Relaxed structures from a DFT study of C on Si's site near the interface of Al2O3 on 4H-SiC(0001)

They can include metastable forms and reference structures, such as a clean host or a free molecule. Learned potentials proposed many of the starting structures, and made any amorphous part.

A periodic cell (Al50C76H4O81Si74, charge -1, net moment 1 μB), relaxed in r2SCAN:
285
Lattice="11.0974 0 0 -0.4268 11.0892 0 0.2194 0.2714 24.2736" pbc="T T T"
C 8.224 0.787 0.118
C 4.433 4.561 0.116
C 10.39 3.101 0.197
C 7.383 3.738 0.176
C 6.391 6.562 0.167
C 0.611 8.196 0.21
C 5.688 9.648 0.248
C 0.102 0.084 0.297
C 5.232 1.542 0.317
C 4.901 6.053 0.288
C 8.727 8.87 0.279
C 2.312 2.392 0.38
C 1.35 5.255 0.377
C 9.498 5.997 0.402
C 2.665 10.494 0.396
Si 6.528 0.266 0.823
Si 8.661 2.517 0.761
Si 5.672 3.303 0.811
Si 6.879 8.357 0.8
Si 4.02 8.989 0.786
Si 0.527 1.862 0.861
Si 7.743 5.455 0.851
Si 0.95 9.916 0.915
Si 9.032 10.672 0.863
Si 3.557 1.092 1
Si 2.749 4.134 0.973
Si 10.75 4.761 1.043
Si 1.924 6.943 0.99
Si 10.01 7.696 0.986
C 4.052 6.928 1.164
C 6.475 0.344 2.74
C 8.611 2.551 2.705
C 5.605 3.334 2.721
C 7.713 5.515 2.748
C 4.575 6.418 2.708
C 6.888 8.456 2.729
C 3.483 1.125 2.841
C 0.504 1.837 2.764
C 2.629 4.095 2.837
C 9.882 7.736 2.841
C 3.87 9.263 2.773
C 0.914 9.961 2.803
C 9.024 10.689 2.762
C 10.713 4.777 2.876
C 1.71 7.01 2.858
Si 5.951 5.104 3.29
Si 1.768 0.598 3.414
Si 9.876 1.332 3.378
Si 6.894 2.08 3.35
Si 3.916 2.85 3.423
Si 0.918 3.551 3.441
Si 8.979 4.27 3.406
Si 8.147 7.241 3.391
Si 5.146 8.046 3.395
Si 2.197 8.742 3.435
Si 10.302 9.471 3.422
Si 7.31 10.191 3.372
Si 4.333 10.947 3.394
Si 3 5.819 3.48
Si 0.038 6.515 3.481
C 5.989 5.065 5.235
C 1.757 0.595 5.308
C 9.867 1.338 5.288
C 6.876 2.08 5.266
C 3.895 2.827 5.314
C 0.907 3.547 5.327
C 8.993 4.285 5.302
C 8.152 7.25 5.294
C 5.17 8.007 5.305
C 2.183 8.727 5.333
C 10.294 9.472 5.314
C 7.306 10.201 5.281
C 4.321 10.952 5.301
C 3.022 5.779 5.356
C 0.04 6.506 5.355
Si 6.453 0.349 5.902
Si 3.469 1.092 5.918
Si 0.476 1.82 5.929
Si 8.573 2.562 5.913
Si 5.605 3.329 5.893
Si 2.611 4.049 5.949
Si 10.707 4.776 5.939
Si 7.708 5.529 5.897
Si 4.737 6.283 5.926
Si 9.854 7.745 5.933
Si 6.873 8.484 5.922
Si 3.894 9.229 5.935
Si 0.905 9.957 5.936
Si 9.008 10.701 5.914
Si 1.748 7.006 5.964
C 6.444 0.34 7.797
C 3.461 1.085 7.808
C 0.476 1.814 7.818
C 8.568 2.558 7.81
C 5.607 3.317 7.795
C 2.609 4.037 7.835
C 10.71 4.769 7.826
C 7.723 5.524 7.794
C 4.743 6.265 7.822
C 1.75 6.99 7.848
C 9.856 7.745 7.813
C 6.87 8.478 7.815
C 3.886 9.219 7.833
C 0.903 9.946 7.823
C 9.004 10.698 7.806
Si 8.138 0.828 8.434
Si 5.174 1.583 8.415
Si 2.187 2.311 8.447
Si 10.279 3.037 8.432
Si 7.306 3.815 8.448
Si 4.324 4.536 8.442
Si 9.43 6.02 8.44
Si 8.572 8.971 8.443
Si 10.719 11.172 8.437
Si 1.321 5.259 8.465
Si 6.453 6.749 8.455
Si 3.461 7.491 8.462
Si 0.466 8.218 8.457
Si 5.596 9.706 8.461
Si 2.606 10.453 8.454
C 8.119 0.815 10.336
C 5.171 1.585 10.293
C 10.267 3.016 10.314
C 4.323 4.521 10.345
C 9.447 6.026 10.318
C 6.458 6.738 10.343
C 8.568 8.969 10.322
C 10.722 11.151 10.325
C 2.191 2.309 10.359
C 7.315 3.825 10.375
C 1.318 5.234 10.374
C 3.451 7.479 10.363
C 0.473 8.198 10.35
C 5.586 9.697 10.374
C 2.604 10.455 10.359
Si 3.48 1.092 10.949
Si 0.468 1.795 10.907
Si 8.556 2.533 10.895
Si 5.613 3.296 10.93
Si 2.618 4.031 10.948
Si 8.994 10.683 10.909
Si 6.405 0.337 10.977
Si 10.677 4.75 10.951
Si 7.773 5.57 11.033
Si 4.758 6.254 10.954
Si 1.742 6.953 10.964
Si 9.849 7.748 10.957
Si 6.868 8.455 11.004
Si 3.878 9.202 10.961
Si 0.902 9.915 10.958
H 0.492 1.754 12.384
H 4.729 6.221 12.446
O 10.552 4.649 12.534
O 9.072 10.74 12.548
O 6.199 0.426 12.622
O 3.619 1.168 12.629
O 8.451 2.457 12.564
O 5.597 3.192 12.606
O 2.767 4.02 12.632
O 1.808 6.899 12.624
O 9.735 7.902 12.613
O 6.903 8.316 12.604
O 3.779 9.297 12.612
O 0.889 9.715 12.604
O 7.967 5.727 12.664
Al 4.253 10.868 13.494
Al 4.005 2.875 13.557
Al 8.092 7.419 13.553
Al 6.889 2.299 13.718
Al 9.343 4.048 13.664
Al 1.997 8.472 13.668
Al 10.145 9.423 13.683
Al 9.567 1.021 13.776
Al 2.543 5.377 13.947
O 10.321 2.589 14.186
O 10.465 11.091 14.441
O 7.957 0.998 14.606
O 5.091 1.862 14.629
O 7.709 3.728 14.579
O 8.683 8.893 14.617
O 2.714 10.115 14.602
O 3.921 4.334 14.736
O 2.867 7.033 14.717
O 0.456 8.737 14.742
O 2.027 1.623 14.897
Al 1.086 10.999 14.879
O 1.251 4.5 14.967
O 9.736 5.187 15.043
Al 0.71 2.747 15.098
O 5.151 10.426 15.135
O 7.619 6.793 15.232
Al 7.927 5.097 15.711
Al 6.683 11.147 15.779
Al 0.105 5.442 15.969
Al 3.815 9.552 16.047
Al 8.148 8.355 16.221
Al 4.718 1.3 16.263
Al 4.418 4.316 16.424
Al 2.814 7.101 16.478
O 0.933 6.846 16.586
Al 0.35 8.573 16.557
O 0.603 10.589 16.623
O 11.008 2.31 16.695
O 6.204 4.324 16.756
O 4.516 7.954 16.789
O 2.278 8.806 16.795
O 6.388 1.343 16.89
O 7.364 9.981 16.894
O 4.004 2.693 17.135
O 9.705 8.454 17.141
O 3.487 11.018 17.067
O 3.229 5.465 17.234
O 8.852 4.991 17.313
Al 0.273 0.834 17.586
O 0.318 4.66 17.621
Al 6.861 2.904 17.693
O 7.28 7.397 17.69
Al 10.041 3.502 17.782
Al 1.935 10.265 17.903
O 8.539 2.55 18.092
Al 5.62 7.751 18.16
Al 1.866 5.098 18.387
Al 8.601 6.403 18.352
O 1.876 0.908 18.45
O 9.658 11.177 18.55
Al 3.242 2.028 18.595
O 0.565 9.06 18.681
Al 7.112 10.281 18.678
O 5.549 9.433 18.861
Al 9.867 9.038 18.996
O 2.336 3.48 19.168
O 10.616 2.621 19.309
O 6.142 3.412 19.337
O 2.854 9.568 19.28
Al 9.174 1.405 19.445
O 9.809 7.174 19.368
O 4.575 1.115 19.472
O 5.254 6.457 19.471
O 7.349 0.775 19.551
O 1.758 6.414 19.579
O 8.144 9.243 19.592
Al 4.309 10.414 19.641
O 8.059 5.498 19.762
Al 6.402 5.084 19.927
Al 1.656 8.35 19.951
Al 0.993 2.876 20.195
Al 5.961 1.983 20.442
Al 9.447 6.312 20.911
O 10.125 9.593 20.922
Al 4.321 6.861 21.018
O 1.553 1.412 21.082
O 9.662 1.009 21.194
O 0.745 4.287 21.188
O 2.85 7.794 21.251
Al 1.648 5.94 21.427
Al 8.435 9.165 21.419
O 4.407 10.235 21.378
O 3.502 5.353 21.533
O 1.268 9.563 21.506
Al 10.866 11.197 21.471
O 4.507 2.51 21.592
O 0.039 7.009 21.608
O 8.243 7.371 21.692
O 7.292 2.311 21.751
O 6.432 5.074 21.756
O 5.623 7.804 21.769
O 9.316 4.743 21.983
O 7.156 10.292 21.982
Al 3.029 1.5 22.15
Al 2.913 9.477 22.201
Al 8.286 0.851 22.381
Al 7.722 3.94 22.478
Al 6.813 6.748 22.509
Al 0.002 8.615 22.526
Al 4.096 4.049 22.594
Al 5.551 9.495 22.6
Al 10.921 4.292 22.734
O 0.316 0.287 23.148
O 9.374 9.105 23.122
O 2.761 11.1 23.119
O 2.689 2.908 23.168
O 1.257 5.41 23.214
O 3.907 8.752 23.418
H 5.416 1.765 23.498
H 9.773 6.337 23.588

A periodic cell (Al50C76H4O81Si74, charge -1, net moment 1 μB), relaxed in r2SCAN:
285
Lattice="11.0974 0 0 -0.4268 11.0892 0 0.2194 0.2714 24.2736" pbc="T T T"
C 8.187 0.781 0.129
C 6.352 6.552 0.14
C 10.351 3.1 0.225
C 7.353 3.729 0.177
C 4.412 4.563 0.157
C 4.846 6.066 0.244
C 0.553 8.168 0.234
C 5.611 9.632 0.185
C 0.047 0.129 0.285
C 5.198 1.55 0.319
C 8.696 8.882 0.262
C 2.287 2.393 0.39
C 1.298 5.244 0.391
C 9.449 5.996 0.41
C 2.655 10.49 0.389
Si 6.487 0.265 0.805
Si 8.628 2.511 0.773
Si 5.656 3.301 0.825
Si 7.702 5.444 0.845
Si 6.843 8.355 0.764
Si 3.968 8.976 0.801
Si 0.495 1.875 0.885
Si 0.899 9.921 0.85
Si 9 10.678 0.876
Si 3.528 1.095 1.009
Si 2.707 4.133 0.985
Si 1.838 6.94 1.012
Si 9.961 7.692 0.989
Si 10.698 4.758 1.059
C 4.01 6.937 1.166
C 6.44 0.337 2.726
C 8.579 2.55 2.713
C 5.576 3.331 2.729
C 7.677 5.516 2.744
C 4.544 6.42 2.686
C 6.854 8.461 2.701
C 3.453 1.131 2.845
C 0.478 1.851 2.781
C 2.598 4.101 2.844
C 9.843 7.739 2.842
C 3.839 9.264 2.762
C 0.878 9.975 2.763
C 8.991 10.691 2.768
C 10.676 4.781 2.889
C 1.673 7.011 2.87
Si 5.925 5.101 3.29
Si 1.736 0.604 3.41
Si 9.848 1.336 3.384
Si 6.865 2.074 3.351
Si 3.886 2.853 3.429
Si 8.946 4.271 3.411
Si 8.113 7.244 3.383
Si 5.119 8.048 3.384
Si 2.157 8.751 3.42
Si 10.272 9.475 3.413
Si 7.28 10.191 3.366
Si 4.303 10.951 3.392
Si 0.887 3.559 3.453
Si 2.97 5.823 3.481
Si -0.002 6.518 3.488
C 5.964 5.066 5.232
C 1.734 0.596 5.303
C 9.844 1.341 5.289
C 6.851 2.077 5.264
C 3.871 2.829 5.314
C 0.884 3.553 5.334
C 8.965 4.286 5.304
C 8.124 7.253 5.286
C 5.146 8.006 5.292
C 2.158 8.733 5.319
C 10.273 9.474 5.304
C 7.281 10.2 5.274
C 4.298 10.951 5.294
C 3.002 5.783 5.352
C 0.014 6.509 5.357
Si 6.43 0.347 5.9
Si 3.446 1.092 5.915
Si 0.455 1.822 5.928
Si 8.55 2.562 5.914
Si 5.582 3.329 5.892
Si 10.683 4.779 5.942
Si 7.684 5.532 5.896
Si 4.716 6.284 5.925
Si 9.829 7.749 5.929
Si 6.849 8.485 5.918
Si 3.869 9.23 5.926
Si 0.881 9.96 5.931
Si 8.985 10.701 5.909
Si 2.59 4.052 5.951
Si 1.724 7.01 5.958
C 6.428 0.339 7.792
C 3.446 1.086 7.802
C 0.462 1.815 7.813
C 8.552 2.558 7.808
C 5.592 3.318 7.791
C 2.595 4.04 7.834
C 10.693 4.771 7.824
C 7.705 5.527 7.791
C 4.727 6.266 7.816
C 1.734 6.992 7.839
C 9.838 7.746 7.806
C 6.852 8.479 7.808
C 3.87 9.219 7.822
C 0.887 9.947 7.814
C 8.988 10.698 7.798
Si 8.124 0.827 8.43
Si 5.16 1.584 8.411
Si 2.173 2.312 8.444
Si 10.265 3.038 8.428
Si 7.291 3.816 8.447
Si 4.31 4.537 8.441
Si 9.414 6.021 8.436
Si 0.45 8.22 8.449
Si 8.556 8.972 8.439
Si 2.592 10.452 8.446
Si 10.704 11.172 8.43
Si 1.306 5.261 8.463
Si 6.437 6.752 8.452
Si 3.446 7.492 8.455
Si 5.579 9.706 8.457
C 8.113 0.812 10.33
C 5.164 1.584 10.286
C 10.261 3.016 10.306
C 4.316 4.52 10.342
C 9.438 6.027 10.31
C 6.447 6.741 10.337
C 0.464 8.201 10.337
C 8.559 8.969 10.316
C 2.597 10.453 10.347
C 10.716 11.151 10.314
C 2.185 2.308 10.353
C 7.307 3.825 10.371
C 1.31 5.234 10.371
C 3.442 7.479 10.351
C 5.577 9.695 10.368
Si 3.475 1.087 10.941
Si 0.461 1.793 10.899
Si 8.552 2.533 10.889
Si 5.607 3.292 10.932
Si 2.612 4.029 10.947
Si 10.669 4.751 10.945
Si 4.748 6.255 10.949
Si 9.844 7.747 10.947
Si 0.897 9.916 10.947
Si 8.991 10.682 10.906
Si 6.4 0.336 10.969
Si 7.763 5.574 11.028
Si 1.733 6.956 10.956
Si 6.862 8.457 11.003
Si 3.869 9.201 10.954
H 0.488 1.748 12.374
H 4.718 6.226 12.44
O 10.546 4.646 12.528
O 9.094 10.736 12.542
O 6.208 0.421 12.613
O 3.62 1.154 12.616
O 8.465 2.452 12.552
O 5.598 3.173 12.606
O 2.775 4.007 12.629
O 7.952 5.747 12.648
O 1.81 6.913 12.609
O 9.751 7.897 12.6
O 6.909 8.328 12.603
O 3.77 9.291 12.607
O 0.899 9.722 12.593
Al 8.102 7.42 13.547
Al 4.273 10.874 13.509
Al 4.002 2.836 13.562
Al 2.052 8.471 13.642
Al 6.914 2.288 13.702
Al 9.373 4.018 13.675
Al 10.187 9.409 13.675
Al 9.598 0.996 13.78
Al 2.582 5.346 13.952
O 10.353 2.564 14.177
O 10.498 11.074 14.445
O 7.982 0.991 14.587
O 5.089 1.806 14.617
O 7.737 3.717 14.556
O 8.723 8.884 14.604
O 2.762 10.111 14.613
O 3.949 4.295 14.736
O 2.915 7.009 14.684
O 0.519 8.741 14.727
O 2.066 1.611 14.868
Al 1.125 10.98 14.871
O 1.281 4.48 14.952
Al 0.746 2.729 15.086
O 9.771 5.146 15.058
O 5.199 10.404 15.127
O 7.669 6.775 15.215
Al 7.944 5.078 15.708
Al 6.721 11.138 15.768
Al 0.147 5.427 15.961
Al 3.882 9.528 16.051
Al 8.22 8.354 16.222
Al 4.753 1.281 16.272
Al 4.47 4.293 16.423
Al 2.885 7.075 16.443
Al 0.412 8.56 16.535
O 0.987 6.832 16.557
O 0.676 10.576 16.624
O 11.07 2.293 16.685
O 6.257 4.282 16.706
O 4.577 7.935 16.74
O 2.341 8.775 16.813
O 6.424 1.332 16.877
O 7.428 9.992 16.872
O 4.04 2.672 17.15
O 9.79 8.491 17.119
O 3.547 10.988 17.089
O 3.255 5.432 17.194
O 8.864 4.955 17.32
Al 0.334 0.82 17.581
O 0.36 4.646 17.608
O 7.382 7.438 17.643
Al 6.918 2.891 17.68
Al 10.079 3.484 17.765
Al 1.991 10.251 17.909
O 8.594 2.503 18.053
Al 5.684 7.682 18.13
Al 1.928 5.037 18.357
Al 8.592 6.36 18.363
O 1.933 0.882 18.465
O 9.728 11.15 18.528
Al 3.292 2.009 18.621
Al 7.146 10.262 18.644
O 0.647 8.99 18.689
O 5.593 9.412 18.834
Al 9.927 9.008 18.986
O 2.376 3.458 19.189
O 5.404 6.343 19.204
O 10.66 2.609 19.288
O 6.201 3.392 19.316
O 9.819 7.146 19.345
O 2.899 9.543 19.313
Al 9.229 1.367 19.41
O 7.384 0.759 19.529
O 4.614 1.092 19.517
O 1.811 6.329 19.574
O 8.189 9.249 19.569
Al 4.374 10.379 19.638
Al 1.845 8.138 19.726
O 8.088 5.461 19.794
Al 6.379 5.11 19.896
Al 1.012 2.864 20.206
Al 6.027 1.988 20.416
Al 9.421 6.293 20.895
O 10.177 9.543 20.892
O 9.709 0.983 21.139
O 1.608 1.433 21.104
O 0.743 4.267 21.21
Al 1.574 5.94 21.449
O 2.604 7.897 21.355
Al 8.491 9.172 21.372
O 4.411 10.226 21.398
Al -0.162 11.166 21.541
O 4.518 2.612 21.578
O -0.017 6.97 21.613
O 8.224 7.392 21.672
O 7.321 2.298 21.754
O 6.413 5.068 21.758
O 3.398 5.556 21.869
O 5.572 7.871 21.892
O 1.136 9.866 21.876
O 9.294 4.731 22.006
O 7.236 10.333 21.95
Al 3.073 1.586 22.143
Al 2.827 9.632 22.195
Al 3.975 7.199 22.331
Al 8.394 0.886 22.377
Al 7.697 3.942 22.47
Al 6.8 6.744 22.455
Al -0.002 8.573 22.522
Al 5.69 9.615 22.51
Al 4.104 4.101 22.625
Al 10.883 4.256 22.746
O 9.389 9.139 23.112
O 2.896 11.212 23.137
O 11.138 0.622 23.169
O 2.692 2.953 23.19
O 1.142 5.421 23.252
O 3.64 8.619 23.414
H 5.384 1.789 23.501
H 9.74 6.323 23.598

A periodic cell (Al50C76H4O81Si74, charge +1, net moment 1 μB), relaxed in r2SCAN:
285
Lattice="11.0974 0 0 -0.4268 11.0892 0 0.2194 0.2714 24.2736" pbc="T T T"
C 8.171 0.795 0.101
C 6.45 6.528 0.135
C 10.382 3.154 0.18
C 7.384 3.735 0.171
C 0.374 8.327 0.181
C 5.51 9.594 0.17
C 0.023 0.155 0.288
C 5.193 1.527 0.306
C 1.389 5.392 0.294
C 8.579 8.908 0.261
C 2.274 2.488 0.366
C 5.113 5.798 0.434
C 9.491 6.028 0.392
C 2.544 10.635 0.375
Si 6.48 0.267 0.795
Si 0.501 1.921 0.85
Si 8.657 2.533 0.761
Si 5.691 3.263 0.801
Si 1.689 7.181 0.766
Si 6.796 8.335 0.793
Si 2.778 4.241 0.944
Si 7.777 5.43 0.864
Si 3.834 9.325 0.864
Si 0.83 10 0.928
Si 8.969 10.696 0.86
Si 3.499 1.203 1.01
Si 10.773 4.821 1.015
Si 9.873 7.754 0.975
C 4.445 6.151 1.525
C 6.466 0.325 2.708
C 0.503 1.854 2.749
C 8.62 2.554 2.697
C 5.616 3.327 2.718
C 1.771 7.054 2.699
C 6.873 8.454 2.709
C 3.862 9.223 2.73
C 3.479 1.128 2.839
C 2.648 4.102 2.815
C 10.744 4.796 2.843
C 7.74 5.505 2.756
C 9.87 7.755 2.825
C 0.897 9.984 2.798
C 9.012 10.7 2.751
C 4.728 6.301 2.917
Si 6.903 2.068 3.345
Si 1.758 0.618 3.421
Si 9.88 1.34 3.379
Si 3.925 2.859 3.434
Si 0.936 3.562 3.428
Si 9.018 4.273 3.405
Si 6.049 5.028 3.425
Si 0.066 6.538 3.423
Si 8.152 7.235 3.4
Si 5.175 8.036 3.424
Si 2.17 8.748 3.416
Si 10.286 9.485 3.426
Si 7.31 10.19 3.37
Si 4.335 10.957 3.392
Si 3.004 5.82 3.471
C 1.761 0.6 5.302
C 9.876 1.338 5.279
C 6.886 2.067 5.256
C 3.909 2.83 5.315
C 0.921 3.55 5.31
C 9.017 4.284 5.294
C 6.033 5.03 5.306
C 3.02 5.786 5.342
C 0.065 6.518 5.306
C 8.155 7.245 5.292
C 5.174 8.005 5.305
C 2.189 8.728 5.303
C 10.296 9.477 5.304
C 7.31 10.195 5.269
C 4.324 10.94 5.281
Si 6.461 0.34 5.903
Si 3.472 1.093 5.919
Si 0.483 1.826 5.928
Si 8.586 2.56 5.914
Si 5.621 3.305 5.929
Si 2.618 4.05 5.95
Si 10.729 4.783 5.927
Si 7.74 5.521 5.931
Si 4.748 6.269 5.937
Si 9.867 7.747 5.923
Si 6.883 8.482 5.931
Si 3.894 9.226 5.94
Si 0.907 9.961 5.932
Si 9.012 10.704 5.916
Si 1.755 7.011 5.963
C 6.45 0.335 7.79
C 3.471 1.083 7.801
C 0.486 1.817 7.809
C 8.577 2.557 7.804
C 5.619 3.304 7.811
C 2.62 4.038 7.829
C 10.725 4.775 7.811
C 7.745 5.522 7.809
C 4.752 6.261 7.819
C 1.759 6.993 7.837
C 9.869 7.742 7.799
C 6.878 8.475 7.811
C 3.892 9.217 7.824
C 0.912 9.945 7.811
C 9.01 10.698 7.798
Si 8.146 0.827 8.435
Si 5.182 1.575 8.427
Si 2.196 2.311 8.447
Si 10.289 3.04 8.428
Si 4.334 4.531 8.449
Si 9.448 6.021 8.446
Si 8.584 8.969 8.44
Si 10.727 11.173 8.432
Si 7.32 3.811 8.46
Si 1.332 5.26 8.464
Si 6.465 6.745 8.46
Si 3.469 7.488 8.462
Si 0.474 8.219 8.455
Si 5.603 9.703 8.462
Si 2.613 10.453 8.454
C 8.125 0.814 10.334
C 5.179 1.581 10.298
C 10.276 3.018 10.306
C 4.333 4.519 10.345
C 9.461 6.028 10.319
C 6.467 6.737 10.341
C 0.482 8.199 10.344
C 8.577 8.968 10.315
C 10.731 11.152 10.315
C 2.201 2.309 10.355
C 7.326 3.824 10.378
C 1.329 5.234 10.369
C 3.459 7.476 10.356
C 5.592 9.693 10.368
C 2.612 10.454 10.354
Si 0.477 1.795 10.903
Si 8.566 2.532 10.899
Si 5.624 3.293 10.933
Si 9.004 10.684 10.905
Si 6.412 0.332 10.982
Si 3.488 1.091 10.954
Si 2.628 4.031 10.951
Si 10.689 4.75 10.95
Si 7.784 5.571 11.036
Si 4.767 6.253 10.956
Si 1.751 6.952 10.962
Si 9.859 7.749 10.956
Si 6.876 8.455 11
Si 3.883 9.199 10.958
Si 0.91 9.917 10.953
H 0.496 1.754 12.38
H 4.737 6.225 12.447
O 10.568 4.645 12.533
O 9.087 10.745 12.543
O 6.2 0.408 12.624
O 3.626 1.167 12.634
O 8.466 2.457 12.567
O 5.609 3.193 12.607
O 2.778 4.021 12.633
O 1.822 6.898 12.621
O 9.741 7.909 12.609
O 6.907 8.322 12.6
O 3.775 9.289 12.61
O 0.898 9.721 12.596
O 7.976 5.735 12.664
Al 8.1 7.429 13.546
Al 4.252 10.861 13.487
Al 4.019 2.881 13.562
Al 6.898 2.312 13.729
Al 9.362 4.044 13.665
Al 2.011 8.474 13.655
Al 10.151 9.433 13.672
Al 9.578 1.025 13.776
Al 2.553 5.38 13.948
O 10.336 2.589 14.193
O 10.476 11.094 14.444
O 7.966 1.003 14.606
O 5.113 1.886 14.642
O 7.724 3.733 14.583
O 8.682 8.911 14.609
O 2.716 10.112 14.606
O 3.923 4.335 14.744
O 2.876 7.037 14.722
O 0.462 8.732 14.721
O 2.047 1.622 14.916
Al 1.096 11.004 14.88
O 1.264 4.501 14.974
O 9.75 5.192 15.04
Al 0.728 2.749 15.1
O 5.133 10.455 15.149
O 7.632 6.806 15.236
Al 7.95 5.109 15.696
Al 6.684 11.152 15.769
Al 0.117 5.442 15.968
Al 3.803 9.56 16.055
Al 8.146 8.365 16.206
Al 4.722 1.276 16.256
Al 4.421 4.306 16.429
Al 2.819 7.101 16.481
Al 0.357 8.574 16.513
O 0.934 6.849 16.591
O 0.612 10.578 16.63
O 11.03 2.317 16.705
O 6.205 4.335 16.765
O 4.519 7.979 16.813
O 2.27 8.8 16.804
O 6.392 1.33 16.903
O 7.336 9.979 16.9
O 9.714 8.482 17.12
O 3.48 11.01 17.099
O 4.028 2.674 17.157
O 8.865 4.999 17.305
O 3.244 5.471 17.252
Al 0.293 0.83 17.578
O 0.331 4.672 17.639
Al 6.86 2.907 17.666
O 7.281 7.413 17.702
Al 10.05 3.512 17.769
Al 1.931 10.229 17.934
O 8.538 2.561 18.076
Al 5.624 7.77 18.171
Al 8.604 6.408 18.333
Al 1.882 5.103 18.395
O 1.879 0.881 18.484
Al 3.255 1.988 18.596
O 9.673 11.19 18.556
O 0.556 9.086 18.735
Al 7.082 10.312 18.666
Al 9.859 9.07 18.926
O 5.557 9.423 18.963
O 2.354 3.464 19.17
O 10.608 2.633 19.308
O 6.127 3.406 19.329
O 2.857 9.469 19.314
Al 9.173 1.431 19.412
O 9.786 7.215 19.354
O 4.565 1.027 19.539
O 5.272 6.492 19.516
O 7.347 0.802 19.56
O 1.787 6.44 19.603
O 8.162 9.309 19.576
O 8.069 5.495 19.747
Al 4.265 10.332 19.744
Al 6.409 5.081 19.899
Al 1.613 8.341 20.012
Al 0.993 2.886 20.171
Al 5.972 1.968 20.407
Al 9.422 6.341 20.884
Al 4.292 6.804 21.029
O 10.125 9.65 20.983
O 1.518 1.413 21.09
O 9.636 1.072 21.192
O 0.721 4.3 21.161
Al 1.637 5.943 21.418
Al 8.431 9.202 21.37
O 3.499 5.275 21.471
O 2.805 7.678 21.453
O 1.281 9.491 21.547
O 4.296 10.029 21.514
Al 10.802 11.285 21.466
O 4.498 2.433 21.582
O -0.022 7.035 21.614
O 8.173 7.417 21.62
O 6.435 5.093 21.734
O 7.266 2.339 21.754
O 7.149 10.355 21.925
O 9.287 4.782 21.987
O 5.487 7.78 21.961
Al 3.005 1.445 22.13
Al 8.276 0.922 22.364
Al 2.813 9.286 22.406
Al 4.081 3.974 22.514
Al 7.708 3.962 22.467
Al 6.816 6.737 22.482
Al -0.116 8.689 22.488
Al 5.688 9.544 22.497
Al 10.896 4.311 22.699
O 0.305 0.262 23.148
O 2.689 2.864 23.15
O 9.231 9.133 23.117
O 2.744 11.024 23.135
O 1.264 5.402 23.17
H 5.372 1.782 23.487
H 9.748 6.365 23.578
O 3.244 8.371 24.177
C 4.696 4.722 24.253
